Simulation summary

At the r2SCAN level, In3GaAlAs5 [R3m] shows a cell volume per atom of 26.2 Å^3/atom.

At the PBEsol level, ThCoGa4 [#63] (ε_[001] = -1.5%, uniaxial) shows a cell volume per atom of 17.2 Å^3/atom.

At the LDA level, SnSi4C5 [P3m1] shows a calculated band-gap energy of 0.66 eV.

At the PBE level, Pb3Zr2O7 [#139] shows a directional harmonic mean hole mass ⟨1/m_h*⟩⁻¹ of 0.506 mₑ.

According to r2SCAN+D3(BJ)-ATM, Ba2AlTaO6 [#123] has an enthalpy of formation of -3.29 eV per atom.

At the MACE-MPA-0 (machine-learned potential) level, CoIr3Ni2Si3 [#156] shows a min. optical phonon freq. at Γ (imag. as negative) of 27.38 cm⁻¹.

According to B3PW91, PbGeCSi [#156] (remark: doubtful: the step to a band edge, which was taken from another method's bands, may not hold here) has a calculated band-gap energy of 0.00 eV.

According to LDA, layered Li2MnO3 [C2/m] (at 6 GPa) has a distance from Mn to its farthest first-shell neighbor of 1.874 Å and a volume strain ε_V of -4.088 %.

According to PBE, CuInO2 [P4mm] (at 4 GPa) has a volume strain ε_V of -8.675 %.

At the r2SCAN level, CO2 [C2] shows a calculated minimum vertical band gap of 8.358 eV.

According to LDA (VWN), GeSb [#123] (remark: doubtful: it includes the strain energy of another functional's geometry) has an E − E_rocksalt of 102.9 meV atom⁻¹.

According to PBEsol, NiCu2Al5 [Pmm2] has a density of states within about 0.2 eV of the Fermi energy of 0.384 states/eV per atom.

According to PBE+D3(BJ), In3GaSe2S2 [P3m1] (-2.4% biaxial strain in the (0001) plane) has a calculated minimum vertical band gap of 1.113 eV.

At the PBEsol level, HFeO2 [Pmn21] shows a ρ_calc of 5.385 g/cm³, a mean nearest-neighbour distance of 1.353 Å, an a-axis length of 2.778 Å, a cell length b of 4.203 Å, a c of 4.693 Å and a smallest separation between any iron atom and another atom of 1.890 Å. Experimentally, HFeO2 (goethite, Pnma) has a density of 4.37 g/cm³ (mineral specific gravity).

According to PBE, HfWN [#157] ((11-20) plane strained biaxially by +2.4%) has a density of states within about 0.2 eV of the Fermi energy of 0.293 states/eV per atom.

According to PET-MAD-S 1.6 (machine-learned potential), ordered Ta0.5Nb0.5N [#25] has a cell volume per atom of 10.8 Å^3/atom.

According to GW (G0W0 from PBE), ordered W0.5Mo0.5Te2 [#8] has a calculated minimum vertical band gap of 1.238 eV.

According to PET-OMat-S (machine-learned potential), In2Ag3Sn2 [#12] (remark: without LO-TO splitting) has a highest optical phonon frequency at Γ of 142 cm⁻¹.

At the r2SCAN level, InCuO [#15] shows a cell volume per atom of 18.1 Å^3/atom.

At the PET-OMat-S (machine-learned potential) level, Al2GeSiO7 [#8] (biaxially strained by -2.25% in the (001) plane, cell otherwise fixed) shows an elastic strain energy of 12.35 meV atom⁻¹ and a mean biaxial stress (tension positive) of -8.652 GPa.

According to PBEsol, 2H-AlN (uniaxially strained by +2.4% along [11-20], zero transverse strain) has a min. optical phonon freq. at Γ (imag. as negative) of 235.8 cm⁻¹ and a mean clamped-ion dielectric constant of 4.614. In experiments on unstrained AlN (P63mc), the electronic permittivity is 4.6.

According to rev-vdW-DF2, ordered CuGe0.5Sn0.5O2 [#99] (lattice parameters set to Cu2CdSnO4 values) has a density of states within about 0.2 eV of the Fermi energy of 0.334 states/eV per atom.

At the PBE level, TiSiO4 [#5] ((100) plane strained biaxially by +1.5%) (remark: doubtful) shows a m_e* of 2.16 mₑ.

At the MACE-MPA-0 (machine-learned potential) level, AgAl [Fd-3m] (remark: without LO-TO splitting) shows a highest optical phonon frequency at Γ of 217 cm⁻¹.